Calculated properties

Compound & Space group & System & Theory & Remark & Conduction-band effective mass [m0] \\
\hline
rhombohedral ordered GaP0.4As0.6 & R3m, no. 160 & -4.5% biaxial (0001) strain at constant perpendicular cell length & GGA-PBEsol & - & 0.34 \\
rhombohedral AlGaO3 & R3c, no. 161 & +1.2% (0001) biaxial strain & GGA-PBE & - & 0.30 \\
W2Mo2Se3Te5 & P3m1 & +2% uniaxial strain along [0001], other dimensions held & LDA & doubtful & 0.46 \\
perovskite potassium zinc fluoride & - & uniaxial strain ∥ [001]: +2% & GGA-PBEsol & - & 0.44 \\
hexagonal Ga2AlAs3 & P63mc, no. 186 & - & GGA-PBEsol & - & 0.05 \\
monoclinic Mg2CdCaSe4 & Cm, no. 8 & - & GLLB-SC & - & 0.24 \\
orthorhombic silicon diselenide & Ibam, no. 72 & - & PBE+D3 & - & 0.72 \\
orthorhombic ordered WS1.5Te0.5 & Pmc21, no. 26 & -3.6% [100] uniaxial strain, lateral dimensions fixed & r²SCAN+rVV10 & doubtful & 0.45 \\
orthorhombic SrAl2Se4 & Cccm, no. 66 & - & r²SCAN & doubtful & 0.55 \\
hexagonal InAlO3 & P63/mmc, no. 194 & at 1.5 GPa & rSCAN & - & 0.30 \\
trigonal Sr3Zr2HfO9 & P-3m1, no. 164 & keeping the Ba3Zr2HfO9 lattice & PW91 & - & 0.52 \\
orthorhombic ZrSi2O6 & C222, no. 21 & at 6 GPa & GGA-PBEsol & - & 0.59 \\